rVV10 gives Sr<sub>2</sub>Ca<sub>2</sub>I<sub>3</sub>Br<sub>5</sub> (Cm) a m<sub>e</sub>* of 0.44 mₑ.
DFT-r2SCAN predicts that B<sub>5</sub>N<sub>3</sub>PAs (Imm2) has a m<sub>e</sub>* of 0.34 mₑ.